Calculated properties

| Crystal | Symmetry | Case | Theory | Remark | Result |
|---|---|---|---|---|---|
| Zn$_{2}$Lu | Imma, orthorhombic | (110) surface plane, film 3.7 angstroms in thickness | HSE06 hybrid DFT | - | electron work function 3.45 eV |
| PtSn$_{2}$S$_{3}$Se$_{3}$ | P3m1, trigonal | - | DD-RSH-CAM | - | calculated widest gap in the density of states around E$_{F}$ 0.898 eV; calculated ε(lowest unoccupied) − ε(highest occupied) 0.898 eV |
| Al$_{2}$InSb$_{3}$ | C2, monoclinic | (100) surface plane, film 13.3 angstroms in thickness | MS-PBEl | - | IP 4.78 eV |
| MoNb$_{6}$ | C2/m, monoclinic | - | optB88-vdW | - | N(E) within ~0.2 eV of E$_{F}$ 1.257 states/eV per atom |
| BeCuGaSe3 | Cm | (010) surface, 5.7 Å film | TASK | - | electron affinity (EA) 3.71 eV |
| GaNa$_{5}$Ge$_{2}$ | P2$_{1}$/m, monoclinic | (100) surface plane, film 11.1 angstroms in thickness | GGA-PBEsol | - | surface energy γ 0.36 J m⁻² |
| Al$_{4}$ZnMgO$_{8}$ | R3m, rhombohedral | $\mathrm{V_{Zn}}^{0}$ center, calculated in a cell of 56 atoms | r2SCAN meta-GGA | - | average outward displacement of the defect's nearest neighbors 0.054 Å; largest atomic shift in the host crystal 0.094 Å |
| Co$_{3}$Si | I4/mmm, tetragonal | $\mathrm{Ga_{Si}}$ center, 1-in-8 replacement | r2SCAN meta-GGA | - | N(E) within ~0.4 eV of E$_{F}$ 0.943 states/eV per atom; spin polarization around the Fermi energy -61.94 %; M$_{tot}$ per cell 29.42 μB; maximum local spin moment 1.713 μB |
| PtRu$_{4}$ | P6$_{3}$/mmc, hexagonal | - | HSE06 hybrid DFT | - | ΔE$_{f}$ 0.02 eV/atom |
| Ni$_{2}$NbTe$_{2}$Se | P2$_{1}$/m, monoclinic | - | r2SCAN+rVV10 | doubtful: it includes the strain energy of another functional's geometry | ΔE$_{f}$ -0.47 eV/atom |
| InPdPtLa | P-6m2, hexagonal | $\mathrm{Ag_{Pt}}$ center, 1-in-8 replacement | WC | doubtful: it includes the strain energy of another functional's geometry | energy of substitution 1.05 eV |
| CdIn4Sb4S | Cm | - | TPSS | - | calculated ε(lowest unoccupied) − ε(highest occupied) 0.000 eV |
| MnNi4Ge | C2/m | (100) surface, 15.0 Å film | GGA-PBEsol | - | magnetic moment 0.63 μ_B/atom |
| BiSrO$_{2}$Br | P2$_{1}$/m, monoclinic | - | SevenNet-0 (machine-learned potential) | - | ΔE$_{f}$ -2.01 eV/atom |
| CdBi2 | I4122 | Ga substituting for Cd, 1 in 8 | r2SCAN+SOC | doubtful: it includes the strain energy of another functional's geometry | energy of substitution 0.29 eV |
| AlGa$_{2}$ | P4/mmm, tetragonal | (001) surface plane, film 6.1 angstroms in thickness | r2SCAN+D3(BJ) | - | electron work function 4.70 eV |
| FeTlNa$_{2}$O$_{4}$ | P2/m, monoclinic | $\mathrm{Hf_{Tl}}$ center, 1-in-4 replacement | r2SCAN meta-GGA | doubtful | relative variation of the volume per atom -0.618 % |
| BiAgOSe | P4/nmm, tetragonal | (101) surface plane, film 7.3 angstroms in thickness | HSE06 hybrid DFT | - | calculated smallest valence-to-conduction band gap at the same k-point 1.052 eV |
| RuTi$_{3}$ | Immm, orthorhombic | (100) surface plane, film 9.2 angstroms in thickness | HSEsol | - | electron work function 3.25 eV |
| Mo2RuAl5 | P4/mmm | neutral Al-on-Mo antisite (next to 12 Al), 32-atom cell | HSE12s | - | N(E) within ~0.4 eV of E$_{F}$ 0.430 states/eV per atom |
| AlGa$_{6}$N$_{2}$P$_{5}$ | Cm, monoclinic | $\mathrm{Mg_{Ga}}$ center (site 3 of 6), 1-in-12 replacement | r2SCAN meta-GGA | - | unit-cell edge length a 12.12 Å; lattice parameter b 3.636 Å; c-axis lattice parameter 11.17 Å; average of the 4 shortest interatomic distances from the doping site 2.442 Å; relative variation of the volume per atom 0.997 % |
| ordered Sn$_{0.25}$Ge$_{0.75}$O$_{2}$ | P2/m, monoclinic | $\mathrm{Zr_{Sn}}$ center, 1-in-4 replacement | GGA-PBEsol | - | energy of substitution -4.75 eV |
| Ta3GaC | Cmcm | Mo substituting for Ta (15-fold site), 1 in 18 | r2SCAN meta-GGA | - | energy of substitution 0.74 eV |
| barium divanadate (Ba$_{2}$V$_{2}$O$_{7}$) | P-1, triclinic | - | HSE06 hybrid DFT | - | unit-cell edge length a 7.106 Å; lattice parameter b 7.402 Å; c-axis lattice parameter 7.646 Å |
| Ag$_{3}$Pt | P-6m2, hexagonal | $\mathrm{Mg_{Ag}}$ center (next to 12 Ag), 8.33% Mg doping | GGA-PBEsol | - | N(E) within ~0.4 eV of E$_{F}$ 0.390 states/eV per atom |
| TiTaC2 | P4mm | W substituting for Ta (site 1 of 3), 1 in 12 | GGA-PBEsol | - | energy of substitution 1.44 eV |
| Mo$_{5}$V$_{6}$Ti | Cmmm, orthorhombic | (010) surface plane, film 19.4 angstroms in thickness | HSEsol | doubtful: it includes the strain energy of another functional's geometry | surface energy γ 3.06 J m⁻² |
| Pt$_{2}$Ge | I4/mmm, tetragonal | $\mathrm{Sb_{Ge}}$ center, 1-in-8 replacement | SCAN+rVV10 | - | N(E) within ~0.4 eV of E$_{F}$ 0.265 states/eV per atom |
| tin monoarsenide (SnAs) | I4mm, tetragonal | (100) surface plane, film 9.9 angstroms in thickness | rMGGAC | - | electron work function 5.09 eV |
| BaFeRhP2 | I-4m2 | (100) surface, 3.8 Å film | r2SCAN meta-GGA | - | surface energy γ 1.10 J m⁻² |
| AlGa$_{4}$P$_{3}$As$_{2}$ | R3m, rhombohedral | - | HSE06 hybrid DFT | - | ΔE$_{f}$ -0.53 eV/atom |
| PdMgSrSi$_{2}$ | I-4m2, tetragonal | (100) surface plane, film 4.2 angstroms in thickness | r2SCAN meta-GGA | doubtful | N(E) within ~0.2 eV of E$_{F}$ 0.505 states/eV per atom |